## In2Ga4O9 (C2/m), temperature: 900, bands: hse06, carriers: electrons, doping: 19
strained cells' stresses (r2SCAN) results
P-wave modulus (AMSET input): 251 GPa

## SmThN2 (R-3m)
GGA-PBEsol results
elastic shear modulus: 98 GPa
E-modulus: 248 GPa